crystal	symmetry	case	method	remark	result
IrCu$_3$	P6$_3$/mmc	(10$\bar{1}$0)-oriented surface, 4.5 Å film	r2SCAN+D3(BJ)	-	WF 4.96 eV
PbSnS$_2$	P3m1	Sb substituting for Pb, 1 in 9	DFT (LDA)	-	calculated E$_{gap}$ (HOMO-LUMO) 0.000 eV
MoMnAs	F-43m	(110) surface, 5.9 Å film	DFT (r2SCAN)	doubtful	average distance from each atom to its closest neighbor 2.441 Å; separation of the film's two opposite outermost atomic planes 4.264 Å; minimum interatomic distance 2.391 Å
Mo$_2$Ir$_5$Pt	Amm2	neutral Mo vacancy (site 1 of 2), 32-atom cell	DFT (PBEsol)	-	average DOS within approximately ±0.4 eV of the Fermi level 0.647 states/eV per atom